* Rh on Fe(110) in pseudomorphic registry: r2SCAN+rVV10 lower principal misfit strain (positive if stretched) (against its own fcc (111)) -13.0 %, higher principal misfit strain (positive if stretched) (against its own fcc (111)) 6.6 %, pseudomorphic biaxial strain against a bcc (110) layer at unchanged atomic volume (positive if stretched) -5.1 %
* Co on Mo(110) in pseudomorphic registry: r2SCAN+rVV10 lower principal misfit strain (positive if stretched) (against its own hcp (0001)) 4.2 %, higher principal misfit strain (positive if stretched) (against its own hcp (0001)) 27.6 %, pseudomorphic biaxial strain against a bcc (110) layer at unchanged atomic volume (positive if stretched) 13.8 %
* Au on Nb(110) in pseudomorphic registry: r2SCAN+rVV10 lower principal misfit strain (positive if stretched) (against its own fcc (111)) -7.3 %, higher principal misfit strain (positive if stretched) (against its own fcc (111)) 13.6 %, pseudomorphic biaxial strain against a bcc (110) layer at unchanged atomic volume (positive if stretched) 1.2 %
* Mo on Pd(111) in pseudomorphic registry: r2SCAN+rVV10 minimum principal in-plane strain of the film relative to its bulk bcc (110) plane (tension positive) -12.5 %, larger principal misfit strain relative to its own bcc (110) (tensile positive) 7.2 %, lattice mismatch strain of the film against fcc (111) at the same volume per atom (positive if the film is stretched) -1.8 %
* pseudomorphic molybdenum on a bare WC (0001) surface terminated by tungsten: r2SCAN+rVV10 minimum principal in-plane strain of the film relative to its bulk bcc (110) plane (tension positive) -7.5 %, larger principal misfit strain relative to its own bcc (110) (tensile positive) 13.3 %, lattice mismatch strain of the film against fcc (111) at the same volume per atom (positive if the film is stretched) 3.8 %
* Ni on V(110) in pseudomorphic registry: r2SCAN+rVV10 lower principal misfit strain (positive if stretched) (against its own fcc (111)) -0.9 %, higher principal misfit strain (positive if stretched) (against its own fcc (111)) 21.4 %, pseudomorphic biaxial strain against a bcc (110) layer at unchanged atomic volume (positive if stretched) 8.2 %
* pseudomorphic Cu on Mo(110): r2SCAN+rVV10 lower principal misfit strain (positive if stretched) (against its own fcc (111)) 1.9 %, higher principal misfit strain (positive if stretched) (against its own fcc (111)) 24.8 %, pseudomorphic biaxial strain against a bcc (110) layer at unchanged atomic volume (positive if stretched) 11.2 %
* pseudomorphic Nb on bare θ-TaN(0001), ending in Ta: r2SCAN+rVV10 minimum principal in-plane strain of the film relative to its bulk bcc (110) plane (tension positive) -11.0 %, larger principal misfit strain relative to its own bcc (110) (tensile positive) 8.9 %, lattice mismatch strain of the film against fcc (111) at the same volume per atom (positive if the film is stretched) -0.2 %